Calculated properties

| formula | system | method | remark | electronic energy of reaction [eV] | thermodynamic driving force as ΔG of reaction at 200 °C, each gas at 1 bar [eV] | thermodynamic driving force as ΔG of reaction at 300 °C, each gas at 1 bar [eV] | thermodynamic driving force as ΔG of reaction at 400 °C, each gas at 1 bar [eV] |
|---|---|---|---|---|---|---|---|
| reaction Mo(acac)3(g) + 3/4 (CH3)3CNH2(g) → Mo(s) + 3/4 CH3CN(g) + 27/4 C2H4(g) + 3 CO2(g) | acac: acetylacetonate | rev-vdW-DF2 | this method missed its lab check, putting depositions too far uphill | 6.90 | -0.29 | -1.64 | -2.98 |
| the reaction Ru(C6H6)(chd)(g) + 24 N2O(g) → Ru(s) + 12 CO2(g) + 7 H2(g) + 24 N2(g) | chd: 1,3-cyclohexadiene | rev-vdW-DF2 | this method missed its lab check, putting depositions too far uphill | -54.81 | -69.24 | -71.77 | -74.37 |